{"compound": "Li13Zn11N12", "space_group": "Pmm2, no. 25", "method": "r2SCAN meta-GGA", "bulk modulus [GPa]": 123}
{"compound": "CaMg5MnO8", "space_group": "Immm, no. 71", "method": "HSE06 hybrid DFT", "calculated least direct gap [eV]": 4.54, "density [g/cm³]": 3.66, "energy above competing phases [meV/atom]": 56}
{"compound": "NiVTcO7", "space_group": "P213, no. 198", "method": "r2SCAN+U+rVV10", "largest atomic moment [μB]": 1.66, "magnetisation [T]": 0.00, "lead of parallel spins over the best other order [meV per magnetic atom]": -4}
{"compound": "KHf4Ta5C8Sb2", "space_group": "R-3m, no. 166", "method": "r2SCAN meta-GGA", "shear modulus [GPa]": 72, "Young's modulus [GPa]": 189}
{"compound": "CuIrO2", "space_group": "P63/mmc, no. 194", "system": "(10-11) slab", "method": "r2SCAN+U", "surface energy [J/m2]": 1.2}
{"compound": "HgTiTeO6", "space_group": "Pna21", "method": "r2SCAN meta-GGA", "density [g/cm³]": 7.16, "energy above competing phases [meV/atom]": 0, "cohesive energy [eV/atom]": 4.38}
{"compound": "Cs2Tl2Pb", "space_group": "C2/c", "method": "r2SCAN meta-GGA", "volume [Å³/atom]": 46}
{"compound": "Sc6VTe7I7", "space_group": "R32, no. 155", "method": "r2SCAN+D4", "largest atomic moment [μB]": 2.00, "magnetisation [T]": 0.00, "lead of parallel spins over the best other order [meV per magnetic atom]": -2}
{"compound": "Ti4Sb7Se17", "space_group": "P1", "method": "r2SCAN+D4", "barrier to sliding [meV/Å²]": 0.48, "barrier to sliding, at the harder gap if there are two [meV/Å²]": 0.48}
{"compound": "Zr12BC6N5", "space_group": "P-3m1, no. 164", "method": "GGA-PBEsol", "net moment [μB/atom]": 0.0}
{"compound": "Zr3Sn7O20", "space_group": "P2/m", "method": "HSE06 hybrid DFT", "energy of formation [eV/atom]": -2.2}
{"compound": "Ag2MgSn2Cl8", "space_group": "Pnn2, no. 34", "method": "r2SCAN+rVV10, without spin-orbit coupling, at 300 K", "density-of-states mass of the electrons [mₑ]": 1.81, "density-of-states mass of the holes [mₑ]": 0.98}
{"compound": "SnO2", "space_group": "Pnma, no. 62", "method": "r2SCAN+rVV10", "bulk modulus [GPa]": 152, "experiment": "SnO2 (P42/mnm): bulk modulus 205 GPa"}
{"compound": "ScH2Br", "space_group": "P21/c, no. 14", "method": "r2SCAN meta-GGA", "energy of formation [eV/atom]": -1.0}
{"compound": "Mg3BeTe4", "space_group": "Pmn21, no. 31", "method": "HSE06 hybrid DFT", "calculated band gap [eV]": 3.3}
{"compound": "Ta5Mo10ZnGe5C12", "space_group": "P31m, no. 157", "method": "r2SCAN meta-GGA", "volume [Å³/atom]": 12}
{"compound": "anatase TiO2", "space_group": "I41/amd", "system": "ion: H, by: interstitial, directions: 1", "method": "HSE06 (on a learned potential's structures, which DFT didn't relax again where its forces were small, with any size correction from that potential's own relaxations, and in HSE06's lattice)", "migration barrier for interstitial H along the easiest path, by HSE06 [eV]": 0.52}
{"compound": "NiPd2Si3", "space_group": "Pnma, no. 62", "system": "neutral Ni monovacancy", "method": "r2SCAN meta-GGA", "change of the net moment by a vacancy [μB]": 0.00}
{"compound": "Ba16HgPt7O24", "space_group": "Amm2, no. 38", "system": "(021) slab", "method": "r2SCAN meta-GGA", "remark": "may be polar", "surface energy [J/m2]": 0.7}
{"compound": "Ti2Co3Ga", "space_group": "P-3m1", "method": "r2SCAN meta-GGA", "largest atomic moment [μB]": 1.13, "magnetisation [T]": 0.31, "size of the spin polarisation at Fermi level [%]": 100, "lead of parallel spins over the best other order [meV per magnetic atom]": 33}
{"compound": "GaAlSbAs", "space_group": "R3m, no. 160", "method": "HSE06 hybrid DFT", "calculated band gap [eV]": 0.2}
{"compound": "Pt3Ga2GeSi3", "space_group": "Imm2, no. 44", "system": "(051) slab", "method": "r2SCAN meta-GGA", "surface energy [J/m2]": 1.0}
{"compound": "K4Ta2Se9", "space_group": "P1", "method": "G0W0 with spin-orbit coupling", "calculated band gap [eV]": 3.0}
{"compound": "Rb2PdPtS3", "space_group": "Fmmm, no. 69", "method": "r2SCAN+rVV10", "density [g/cm³]": 5.27, "cohesive energy [eV/atom]": 3.98}